## Cd3SSeTe(11-20) (P3m1, #156), t_film = 8.7 Å
DFT-PBE results
remark: doubtful: it includes the strain energy of another functional's geometry
surface energy per unit area: 0.2 J/m2